Simulation summary

According to r2SCAN ΔSCF on r2SCAN+rVV10 geometries, a surface O atom (bonded to Si, and to B of the adsorbate; 0.3 Å below the adsorbate-free surface's top heavy atom) beside the adsorbed product of the step B-O-H* + HfCl4 → B-O-HfCl3* + HCl (earlier: BCl3 binds at O-H and loses Cl as HCl, then H2O replaces the grafted group's Cl with OH, releasing HCl (twice)) on α-cristobalite SiO2(101) with 4.9 single silanols per nm² (coverage 0.61 per nm²) (remark: its lab check passed, but had no case like this; the product may have lower forms) has an O 1s core-level binding energy (CLBE, from the surface's pre-adsorption vacuum level, aligned to one measured peak) of 538.44 eV, a XPS chemical shift of O 1s from the substrate component of 0.47 eV, an initial-state O 1s chemical shift referenced to the substrate signal of 0.34 eV and a final-state component of the O 1s CLS (referenced to the substrate line) of 0.13 eV. According to HSE06 hybrid DFT, Br_C in 4H-SiC (on the 2b site with 4 Si neighbours at a mean 1.88 Å) has a free-to-bound emission linewidth at 300 K (hole capture in charge state +2) of 0.45 eV. According to PW6B95-D3(BJ)//ωB97X-D3(BJ), the gas-phase abstraction TiF4 + SiCl3 → TiF3 + SiCl3F (remark: the same calculation in ωB97M-V missed its lab check on transition metals' reaction enthalpies) has a 298 K reaction enthalpy of -94.6 kJ/mol. According to LAK on r2SCAN geometries, a Ga atom (bonded to 4 O; 3.79 Å from the defect) at interstitial H (charge +1; as a hydroxyl; nearest metals Ga at 2.4 Å, Ga at 2.4 Å, In at 2.9 Å, In at 3.1 Å and Ga at 3.1 Å) in amorphous 2:2:1 indium-gallium-zinc oxide (remark: such values missed their lab check; a learned potential made the glass) has a C_Q(⁷¹Ga) of 11.8 MHz. At the HSE06-D3(BJ)//r2SCAN+rVV10 level, the reaction Al* + 3 F* + pyridine(g) → Al vacancy + AlF3(py)(g) (py = pyridine) at a top Al atom (originally bonded to 4 F and 2 O) on amorphous AlOF (a-AlOF) (in a rebuilt form of the surface, 1.39 nm² cell) (remark: not checked against measurements; one site of one small amorphous model) shows a ΔE_rxn per atom removed (overall reaction) of 3.34 eV. At the r2SCAN-D4/SMD//B3LYP-D4 with no outer waters level, the aqueous conversion of [SnF(OH)(H2O)2] (seesaw, singlet) to [SnF(OH)(H2O)] (trigonal pyramidal, singlet) (balanced by liquid water) (remark: not checked against measurements) shows a standard Gibbs free energy change at 25 °C of -5.5 kJ/mol. At the ωB97M-V//ωB97X-D3(BJ) level, the gas-phase ion-pair formation e⁻ + MgH(NEtMe) → MgH⁻ + NEtMe⁺ (rearranged) + e⁻ (remark: not checked against measurements) shows a thermochemical threshold at 0 K of 7.37 eV. According to r2SCAN+rVV10, rearranged bare monoclinic HfO₂(001) after adsorption of 8.5 HF/nm² (1.05 nm² cell) (remark: a rebuilt layer, which a real surface needn't reach) has an E_vac(modified) − E_vac(unmodified), each relative to the potential deep in the slab of -0.49 eV.